Q: What does DFT-PBEsol give for Ge1 N8 Si5 in Pm?
A: The energy of formation is -1.0 eV per atom.

Q: What does MACE-MPA-0 (machine-learned potential) give for Pb2NbSnSe6 in P4/mmm?
A: The energy of formation is -0.2 eV per atom.